Computed values

Formula, Space group, System, measured, Method, Remark, γ_surf [J/m^2]
CuSeS, Pca21, "(100) surface, 9.0 Å film", -, PET-OMAD-S (machine-learned potential), -, 0.25
zinc-blende AlP, F-43m, "(110) surface, 5.8 Å film", -, DFT (PBE), -, 0.95
In2GaSb3, P3m1, "(11-20) surface, 9.0 Å film", -, DFT (PBEsol), -, 0.45
rutile WO2, P42/mnm, "(100) surface, 12.5 Å film", -, DFT (PBE), -, 1.47
Mg2ZnO3, C2/m, "(100) surface, 19.2 Å film", -, PBEsol+U, doubtful: it includes the strain energy of another functional's geometry, 0.96
(001)-oriented alpha-cristobalite GeO2 surface, -, 7.2 Å thin film, -, rSCAN, doubtful: it includes the strain energy of another functional's geometry, 1.70
(101)-oriented Co1 Ta2 surface, "I4/mcm, tetragonal", 5.8 Å thin film, -, EAM (force field), -, 2.29
(010)-oriented Li2 Nb1 O6 Sb1 surface, "Amm2, orthorhombic", 10.0 Å thin film, -, PW91, doubtful: it includes the strain energy of another functional's geometry, 0.14
(110)-oriented P1 Ta1 surface, "I41md, tetragonal", 5.9 Å thin film, -, DFT (PBEsol), -, 2.61
(11-20)-oriented Pb1 Sn1 Te2 surface, "R-3m, rhombohedral", 4.5 Å thin film, -, DFT (PBEsol), -, 0.26
WGeSi, I4mm, "(100) surface, 8.2 Å film", -, DFT (PBE), -, 2.21
(001)-oriented Au2 Mn1 surface, "I4/mmm, tetragonal", 13.0 Å thin film, -, DFT (r2SCAN), doubtful: it includes the strain energy of another functional's geometry, 1.33
(001)-oriented Hf1 O2 surface, "Pbca, orthorhombic", 15.1 Å thin film, -, DFT (PBE), doubtful: it includes the strain energy of another functional's geometry, 1.66
TiTaGe2Si2, C2, "(100) surface, 8.5 Å film", -, DFT (PBEsol), -, 1.90
(0001)-oriented β-Si3N4 surface, -, 4.4 Å thin film, Si3N4 (phase not stated): mean surface energy 1.8 J/m² (clean powder surface), LAK, doubtful: it includes the strain energy of another functional's geometry, 3.16
(001)-oriented Ge4 Si2 Ta3 surface, "C2, monoclinic", 20.0 Å thin film, -, DFT (LDA), doubtful: it includes the strain energy of another functional's geometry, 2.40
(11-20)-oriented N1 Sr2 surface, "R-3m, rhombohedral", 3.9 Å thin film, -, PET-MAD-S 1.6 (machine-learned potential), -, 0.45
(11-20)-oriented Au1 Cu1 Sn2 surface, "P-3m1, trigonal", 8.5 Å thin film, -, PET-OMat-S (machine-learned potential), -, 0.68
(111)-oriented L12 TiPt3 surface, -, 4.5 Å thin film, -, PET-OMat-S (machine-learned potential), -, 1.52
(100)-oriented In1 N5 Sc4 surface, "C2/m, monoclinic", 4.6 Å thin film, -, PET-MAD-S 1.6 (machine-learned potential), -, 3.56
(100)-oriented N5 Ti4 Zr1 surface, "C2/m, monoclinic", 4.4 Å thin film, -, BLYP, doubtful: it includes the strain energy of another functional's geometry, 2.38
(11-20)-oriented Al2 Ga3 P5 surface, "R3m, rhombohedral", 3.9 Å thin film, -, revPBE, doubtful: it includes the strain energy of another functional's geometry, 0.59
Ru, Fm-3m, "(001) surface, 5.6 Å film", -, CHGNet 0.3.0 (machine-learned potential), -, 2.14
(11-20)-oriented Ni1 Pd1 surface, "P-6m2, hexagonal", 5.4 Å thin film, -, PET-OMat-S (machine-learned potential), -, 1.66
Nb2O5, Pmmn, "(010) surface, 6.4 Å film", -, MACE-MPA-0+D3(BJ) (machine-learned potential), -, 0.91
(001)-oriented Fe1 S2 Se2 Ti2 surface, "C2/m, monoclinic", 15.7 Å thin film, -, DFT (PBEsol), doubtful, 1.37
(010)-oriented Ge4 S1 Se1 Te2 surface, "Cm, monoclinic", 4.0 Å thin film, -, DFT (PBE), doubtful: it includes the strain energy of another functional's geometry, 0.12
(11-20)-oriented As2 In3 P1 surface, "P3m1, trigonal", 8.6 Å thin film, -, PBE+D3(BJ), doubtful: it includes the strain energy of another functional's geometry, 0.70
(11-20)-oriented Hf1 N2 Zr1 surface, "P-6m2, hexagonal", 6.3 Å thin film, -, PET-OMAD-S (machine-learned potential), -, 2.48
(10-10)-oriented Ga1 N1 surface, -, 8.4 Å thin film, -, revPBE, doubtful: it includes the strain energy of another functional's geometry, 1.52
(100)-oriented Ag3 Al4 surface, "C2/m, monoclinic", 11.4 Å thin film, -, MACE-MPA-0 (machine-learned potential), -, 0.83
(100)-oriented Mo1 Ta1 W1 surface, "Fmm2, orthorhombic", 7.9 Å thin film, -, DFT (PBEsol), -, 3.80